First-principles data

As1 Co2 S2 Sb1 (P2₁), under uniaxial strain of +2% in the [001] direction by HSE06 => calculated lowest direct band-gap energy E_dir 1.796 eV, E_strained − E_unstrained 5.419 meV per atom, axial stress under uniaxial loading (tensile positive) 5.543 GPa
Ba2BiSbO6 (R-3), -1% biaxial strain in the (0001) plane by DD-RSH-CAM => calculated lowest direct band-gap energy E_dir 4.912 eV
Mo1 N2 (P6₃/mmc), under uniaxial strain of +1.6% in the [11̄00] direction by PBEsol => calculated lowest direct band-gap energy E_dir 1.246 eV
ordered Mg₀.₇₅Zn₀.₂₅Te (P4̄3m), biaxially strained by +4.5% in the (111) plane by HISS => calculated lowest direct band-gap energy E_dir 2.599 eV
Pb2AlTaO6 (Fm-3m), -1% biaxial strain in the (001) plane by HSE06 => calculated lowest direct band-gap energy E_dir 3.676 eV, E_strained − E_unstrained 2.518 meV per atom, mean in-plane stress σ∥ (positive = tensile) -3.150 GPa
Cd1 Cu2 Ge1 Te4 (I4̄2m), at p = 1 GPa by r2SCAN0 (remark: doubtful) => calculated lowest direct band-gap energy E_dir 1.504 eV
Ag1 B1 O2 (Cc) by M11 => calculated lowest direct band-gap energy E_dir 8.479 eV
Cs3 Li2 P2 Rb1 (Pm), ε = +3% along [100], all other strain components zero by HSE06 => calculated lowest direct band-gap energy E_dir 1.517 eV
CsPb2F5 (I4/mmm), +0.8% uniaxial strain along [100] by LDA (VWN) => calculated lowest direct band-gap energy E_dir 3.535 eV
Pb2Zn4S5Se (R3m), on the lattice of Hg2Zn4S5Se by PBEsol => calculated lowest direct band-gap energy E_dir 0.783 eV
AlGa2PAs2 (I-4m2), +3% uniaxial strain along [100], other dimensions held by HSE06 => calculated lowest direct band-gap energy E_dir 1.879 eV
tetragonal SrMoO₄ by SOGGA11 => calculated lowest direct band-gap energy E_dir 4.004 eV